Q: What does DFT-r2SCAN give for ordered BaMgSe0.5S1.5 (Pmm2)?
A: The effective mass of electrons is 0.47 m₀.

Task: estimate the DFT-PBEsol result for Rb3Al2GaBi3H3 (R3).
Answer: effective mass of electrons 0.03 m₀